| Formula | Symmetry | Method | Average volume per atom [Å3/atom] |
|---|---|---|---|
| CdZn₂TeSe₂ | No. 8 | LDA | 25.4 |
| In2AlGaNAs3 | Cm | r2SCAN | 21.7 |
| NbIrCuAl | F-43m | r2SCAN | 14.6 |
| SrYZn | No. 139 | BEEF-vdW | 32.8 |